DFT results

Ba3InRhO6 (R-3c) | HSE06 | ε_inf: 4.46 | index of refraction (n): 2.11 | birefringence magnitude: 0.170 | optical reflectivity at photon energies below Eg: 0.128 | αe: 22.2 Å³ per formula unit
Ca3In2O6 (Pmc21) | r2SCAN | ε_inf: 3.90 | ε0 − ε∞: 11.4 | index of refraction (n): 1.98 | birefringence magnitude: 0.049 | optical reflectivity at photon energies below Eg: 0.107 | αe: 17.1 Å³ per formula unit
double perovskite bismuth nickel manganese oxide (P21/c) | r²SCAN+U and HSE06 | ε_inf: 7.32 | ε0 − ε∞: 81.7 | index of refraction (n): 2.71 | birefringence magnitude: 0.087 | optical reflectivity at photon energies below Eg: 0.212 | αe: 18.8 Å³ per formula unit
InSbS (Cm) | r²SCAN and r²SCAN+rVV10 | ε_inf: 10.4 | ε0 − ε∞: 5.90 | index of refraction (n): 3.23 | birefringence magnitude: 0.492 | optical reflectivity at photon energies below Eg: 0.278 | αe: 15.1 Å³ per formula unit
InGaCr2O6 (R3) | r²SCAN+U and HSE06 | ε_inf: 4.60 | ε0 − ε∞: 7.23 | index of refraction (n): 2.15 | birefringence magnitude: 0.021 | optical reflectivity at photon energies below Eg: 0.133 | αe: 13.5 Å³ per formula unit
Nd3BeCrS7 (P63) | HSE06 | ε_inf: 6.60 | index of refraction (n): 2.57 | birefringence magnitude: 0.068 | optical reflectivity at photon energies below Eg: 0.193 | αe: 40.0 Å³ per formula unit
HfO2 (Pca21) | r2SCAN | ε_inf: 4.70 | ε0 − ε∞: 17.0 | index of refraction (n): 2.17 | birefringence magnitude: 0.052 | optical reflectivity at photon energies below Eg: 0.136 | αe: 4.40 Å³ per formula unit; vs experiment: HfO2 (phase not stated): electronic permittivity 4 (refractive index squared), refractive index 2.122 (at 589 nm)
Ca2(SO3)2·H2O (Pbcn) | HSE06 | ε_inf: 2.59 | index of refraction (n): 1.61 | birefringence magnitude: 0.034 | optical reflectivity at photon energies below Eg: 0.054 | αe: 13.9 Å³ per formula unit